Compound & Symmetry & Case & Functional & Energy of formation [eV] \\
\hline
Hf2 N2 Zr1 & R-3m & neutral nitrogen monovacancy, N-rich growth conditions & r2SCAN & 3.97 \\
Mn1 O6 Sb2 & P321 & neutral oxygen monovacancy, O-rich growth conditions & r2SCAN+U & 3.69 \\
Hg2ZnS3 & Cmc21 & neutral Zn vacancy, Zn-rich & r2SCAN & 3.60 \\
Cu1 Gd1 Se3 Sr1 & Pnma & neutral selenium monovacancy, Se-rich growth conditions & r2SCAN+rVV10 & 4.03 \\
Hf2 Lu2 O7 & C2/m & neutral oxygen monovacancy, O-rich growth conditions & r2SCAN & 6.52 \\
O6 Ta1 Tl1 W1 & Ima2 & neutral tungsten monovacancy, W-rich growth conditions & r2SCAN+rVV10 & 13.86 \\
La2Pt4AlSi3 & P-4m2 & neutral La vacancy, La-rich & r2SCAN & 4.53 \\
Fe1 K2 Li3 O4 & P2$_{1}$/c & neutral oxygen monovacancy, O-rich growth conditions & r2SCAN+U & 5.35 \\
Zr3NbC4 & C2/m & neutral C vacancy, C-rich & r2SCAN & 0.78 \\
Zr2S3 & C2/m & neutral S vacancy, S-rich & r2SCAN & 4.02 \\
zircon-type ZrSiO$_{4}$ & - & neutral oxygen monovacancy, O-rich growth conditions & r2SCAN0 & 6.27 \\
Ga2 Ge1 Mg1 N4 & I-42m & neutral nitrogen monovacancy, N-rich growth conditions & r2SCAN & 3.78 \\
Ca2 Pt3 Sn5 & Pnma & neutral calcium monovacancy, Ca-rich growth conditions & r2SCAN & 2.23 \\
Fe1 N1 Na1 & P6$_{3}$mc & neutral nitrogen monovacancy, N-rich growth conditions & r2SCAN & 2.29 \\
Li2VSiO5 & P4/nmm & neutral O vacancy, O-rich & r2SCANh & 5.03 \\
Al1 Ga1 O4 Zn1 & Imma & neutral oxygen monovacancy, O-rich growth conditions & HSE06 & 5.30 \\
As1 N3 Si1 & P2$_{1}$ & neutral silicon monovacancy, Si-rich growth conditions & r2SCAN+rVV10 & 6.96 \\
S1 Te1 Zn2 & I-42d & neutral sulfur monovacancy, S-rich growth conditions & r2SCAN+rVV10 & 3.97 \\
double perovskite La$_{2}$MgIrO$_{6}$ & - & neutral oxygen monovacancy, O-rich growth conditions & PBEsol & 4.03 \\
Ag3PTe4 & Pmn21 & neutral Ag vacancy, Ag-rich & r2SCAN & 0.12 \\
normal spinel MgGa$_{2}$O$_{4}$ & - & neutral oxygen monovacancy, O-rich growth conditions & HSE06 & 5.69 \\
Ag2 Cd1 Se2 Sn1 Te2 & C2 & neutral silver monovacancy, Ag-rich growth conditions & r2SCAN+rVV10 & 0.37 \\
Mn3 O6 W1 & R-3 & neutral manganese monovacancy, Mn-rich growth conditions & r2SCAN+U & 3.15 \\
Cd1 Te2 Zn1 & I-42d & neutral zinc monovacancy, Zn-rich growth conditions & r2SCAN+rVV10 & 2.61 \\